Computed values

crystal; symmetry; case; method; remark; result
SiC; P6₃mc; one Ga atom replacing one Si atom at the (3,1)-type single Shockley SF on (0001), polytype 4H, Zhdanov numbers along the outward normal of the Si face, net charge -1; r2SCAN (VASP); "not checked against measurements; uncertain by about 0.005 eV from the potential step across the fault"; "segregation energy (on the site nearest the fault plane, negative if bound, from the bulk's hexagonal site, from the side of the polar fault on which the guest's energy is lower) 0.017 eV; segregation energy (on the lowest site near the fault, negative if bound, from the bulk's hexagonal site, from the side of the polar fault on which the guest's energy is lower) -0.062 eV"
Ru; Fm-3m; Pd on Ru's site at the intrinsic stacking fault on (111); r2SCAN (VASP); not checked against measurements; "segregation energy at the site closest to the fault plane (negative = bound) 0.441 eV; segregation energy at the lowest-energy site near the fault (negative = bound) -0.050 eV"
chlorine replacing one silicon atom in the topmost atomic plane of the cobalt/silicon-terminated (100) surface of CoSi; -; relaxed Cl position: off-site; r2SCAN+rVV10 on rescaled rev-vdW-DF2 geometries; "the same calculation in rev-vdW-DF2 missed its lab check on pure metals; the slab may have a lower magnetic state; reference state: run without spin, though it may be magnetic"; energy change on moving the impurity to this site from an equivalent site 4.4 Å below the surface -5.01 eV
Cu; Fm-3m; Cu vacancy at the top of the slip by 1/6[11-2] on (111); r²SCAN; not checked against measurements; segregation energy at the site closest to the fault plane (negative = bound) -0.059 eV
GaN; P63mc; Be on Ga's site at the prismatic stacking fault on (11-20), with a shift of 1/2[1-101], charge -1; r²SCAN; not checked against measurements; segregation energy at the site closest to the fault plane (negative = bound) -0.073 eV
Ta; Im-3m; Ni on Ta's site at the top of the slip by 1/2[1-11] on (110); PBEsol on r2SCAN geometries; not checked against measurements; segregation energy at the site closest to the fault plane (negative = bound) -0.059 eV
InP; F4̄3m; substitutional C solute on the In site at a coherent (111) twin boundary, twinned by rotation, not reflection, net charge +1; HSE06 on r2SCAN geometries (VASP); "not checked against measurements; uncertain by about 0.005 eV from the potential step across the fault"; "dopant segregation energy at the site closest to the fault plane, taken from the side of the polar fault with the lower dopant energy, negative values meaning segregation is favored 0.043 eV; dopant segregation energy at the most favorable site near the fault, taken from the side of the polar fault with the lower dopant energy, negative values meaning segregation is favored -0.035 eV"
N in place of one Ti atom 2.2 Å below the TiN(100) surface; -; relaxed N position: off-site; r2SCAN+rVV10 on rescaled rev-vdW-DF2 geometries; "the same calculation in rev-vdW-DF2 missed its lab check on pure metals; reference state: run without spin, though it may be magnetic"; energy change on moving the impurity to this site from an equivalent site 4.2 Å below the surface -2.64 eV
AlN; P6₃mc; O_N at the (0001) I2 stacking fault, charge state +1; HSE06 on r2SCAN geometries; not checked against measurements; "dopant segregation energy at the site closest to the fault plane, taken from the side of the polar fault with the lower dopant energy, negative values meaning segregation is favored 0.223 eV; dopant segregation energy at the most favorable site near the fault, taken from the side of the polar fault with the lower dopant energy, negative values meaning segregation is favored 0.019 eV"
GaSb; F-43m; Si on Sb's site at the antiphase boundary on (110), charge -1; PBEsol on rescaled r2SCAN geometries (VASP); not checked against measurements; segregation energy at the site closest to the fault plane (negative = bound) -0.111 eV
Rh; Fm3̄m; substitutional Ir solute on the Rh site at a coherent (111) twin boundary; PBEsol on r2SCAN geometries; not checked against measurements; "segregation energy at the site closest to the fault plane (negative = bound) 0.011 eV; segregation energy at the lowest-energy site near the fault (negative = bound) -0.005 eV"
substitutional B at the Ta site 0.8 Å below the Si-terminated TaSi₂(101̄2) surface; -; relaxed B position: off-site; RPBE on rescaled rev-vdW-DF2 geometries; "the same calculation in rev-vdW-DF2 missed its lab check on pure metals; a host atom moved far off its site; metastable, as the impurity lies lower away from the site; reference state: metastable, as the impurity lies lower away from the site"; energy change on moving the impurity to this site from an equivalent site 4.2 Å below the surface -1.55 eV
Si; Fd3̄m; Al_Si at the (111) extrinsic stacking fault, q = 0, including its carrier, as in heavily doped material; HSE06 on r2SCAN geometries (VASP); "not checked against measurements; the cell has little or no gap"; "segregation energy at the site closest to the fault plane (negative = bound) -0.088 eV; segregation energy at the lowest-energy site near the fault (negative = bound) -0.093 eV"
GaP; F4̄3m; substitutional Zr solute on the Ga site at a coherent (111) twin boundary, twinned by rotation, not reflection, net charge +1; PBEsol on rescaled r2SCAN geometries (VASP); "not checked against measurements; uncertain by about 0.005 eV from the potential step across the fault"; "dopant segregation energy at the site closest to the fault plane, taken from the side of the polar fault with the lower dopant energy, negative values meaning segregation is favored -0.071 eV; dopant segregation energy at the most favorable site near the fault, taken from the side of the polar fault with the lower dopant energy, negative values meaning segregation is favored -0.077 eV"
InAs; F4̄3m; tellurium replacing arsenic at the intrinsic stacking fault on the (111) plane, charge state +1; r2SCAN (VASP); "not checked against measurements; uncertain by about 0.005 eV from the potential step across the fault"; "dopant segregation energy at the site closest to the fault plane, taken from the side of the polar fault with the lower dopant energy, negative values meaning segregation is favored -0.005 eV; dopant segregation energy at the most favorable site near the fault, taken from the side of the polar fault with the lower dopant energy, negative values meaning segregation is favored -0.010 eV"
Ag; Fm3̄m; scandium replacing silver at the intrinsic stacking fault on the (111) plane; RPBE on rescaled r2SCAN geometries (VASP); not checked against measurements; "segregation energy at the site closest to the fault plane (negative = bound) 0.005 eV; segregation energy at the lowest-energy site near the fault (negative = bound) -0.002 eV"
GaAs; F-43m; Ge on Ga's site at the intrinsic stacking fault on (111), charge +1; r2SCAN (VASP); "not checked against measurements; uncertain by about 0.005 eV from the potential step across the fault"; dopant segregation energy at the site closest to the fault plane, taken from the side of the polar fault with the lower dopant energy, negative values meaning segregation is favored -0.006 eV
Cl replacing one Si atom at a depth of 0.6 Å in Ni-terminated δ-Ni₂Si(100); -; b < a < c setting, Cl relaxes off-site; RPBE on rescaled rev-vdW-DF2 geometries; "the same calculation in rev-vdW-DF2 missed its lab check on pure metals; reference state: metastable, as a structure with a displaced host atom lies lower"; energy change on moving the impurity to this site from an equivalent site 3.5 Å below the surface -3.44 eV
Ni_Pt in the outermost atomic layer of Pt(111); -; -; rev-vdW-DF2; "this method missed its lab check on pure metals; reference state: magnetic, but relaxed without spin"; energy change on moving the impurity to this site from an equivalent site 4.6 Å below the surface 0.48 eV
B_Ti in TiSi₂(111) (C54 phase, Si-terminated, site depth 1.0 Å); -; axis convention a < b < c, B relaxes away from the substitutional site; RPBE on rescaled rev-vdW-DF2 geometries; "the same calculation in rev-vdW-DF2 missed its lab check on pure metals; the clean surface is partly reconstructed; a host atom moved far off its site; reference state: metastable, as the impurity lies lower away from the site"; energy change on moving the impurity to this site from an equivalent site 4.7 Å below the surface -1.77 eV
Ge; Fd3̄m; Zr_Ge at the (111) extrinsic stacking fault, charge state 0; HSE06 on r2SCAN geometries (VASP); "not checked against measurements; a lower structure may be missing"; segregation energy at the site closest to the fault plane (negative = bound) -0.463 eV
W; Im3̄m; substitutional Nb solute on the W site at a coherent (112) twin boundary; PBEsol on r2SCAN geometries; not checked against measurements; segregation energy at the site closest to the fault plane (negative = bound) 0.037 eV
Al; Fm-3m; Co on Al's site at the intrinsic stacking fault on (111); RPBE on r2SCAN geometries; "not checked against measurements; the reference site may not be converged"; "segregation energy at the site closest to the fault plane (negative = bound) 0.100 eV; segregation energy at the lowest-energy site near the fault (negative = bound) -0.068 eV"
ZnO; P6₃mc; interstitial sodium atom at an I₁-type stacking fault on (0001), charge state +1; r²SCAN; not checked against measurements; "minimum segregation energy over sites in the planar fault, for the side of the polar fault on which the defect has the lower energy, negative if bound to the fault 0.676 eV; dopant segregation energy at the most favorable site near the fault, taken from the side of the polar fault with the lower dopant energy, negative values meaning segregation is favored 0.003 eV"